Simulation summary

formula & case & functional & mean nearest-neighbor separation [Å] & shortest Te–neighbor distance in the first coordination shell [Å] & maximum distance from Te to its first-shell neighbors [Å] \\
\hline
zinc telluride (ZnTe) & sheared by +2.25% between the [110] and [001] axes & DFT-r2SCAN & 2.637 & 2.637 & 2.657 \\